## Mg6MnS8 (space group Fm-3m)
r²SCAN results
average on-site harmonic force constant for magnesium: 81 N/m
average on-site harmonic force constant for manganese: 193 N/m
average on-site harmonic force constant for sulfur: 116 N/m